Crystal & Case & Theory & Result \\
\hline
antifluorite Be$_2$C & -3% biaxial strain in the (001) plane & MS2 & calculated band gap 1.19 eV \\
antifluorite Li$_2$S & - & PBEsol on HSE06 bands with spin–orbit coupling & orientation-averaged electron mobility at room temperature 130.8 cm² V⁻¹ s⁻¹ \\